Simulation summary

Al3 Cu1 Sr1 (#42); HSE06; DOS within ~0.4 eV of EF 0.320 states/eV per atom; maximum zone-centre vibrational frequency of the computational cell 315.6 cm-1